Task: estimate the RPBE on rescaled r2SCAN geometries result for the N-P pair (interstitial N and P on Ru's site) in Ru (P63/mmc) (96-site supercell) (remark: not checked against measurements; the interaction reaches far, so further shells and periodic images may matter).
Answer: binding energy Eb in the most energetically favorable arrangement identified (positive values indicate attraction) 1.082 eV